| Formula | Case | Method | Remark | Result |
|---|---|---|---|---|
| unsupported 8-cation-layer (101) slab cleaved from ferroelectric o-ZrO2 (Pca21) | P along c, 1 F⁻ added to the P+ surface and 1 H⁺ to the P− surface per 37 Å² | LDA on r²SCAN+rVV10 geometries | not checked against measurements; sensitive to the arrangement of H | vacuum level at the polarization's positive face minus that at its negative face 0.62 eV |
| unsupported 5-cation-layer (111) slab cleaved from ferroelectric o-Hf0.5Zr0.5O2 (Pca21) | polar along c, Hf and Zr ordered in alternate layers, positive face carrying 1 extra OH⁻ and negative face 1 extra H⁺ per 45 Å² | r²SCAN+rVV10 | not checked against measurements; sensitive to the arrangement of H | vacuum level at the polarization's positive face minus that at its negative face 0.54 eV; change in ionisation energy from the bare film (from the bulk band edge, mean of both faces) -0.62 eV |
| unsupported 5-cation-layer (111) slab cleaved from ferroelectric o-HfO2 (Pca21) | polar axis ∥ c, double-sided HCl adsorption at 3 per 45 Å² per face | LDA on r²SCAN+rVV10 geometries | not checked against measurements; sensitive to the arrangement of H | vacuum level at the polarization's positive face minus that at its negative face -1.50 eV |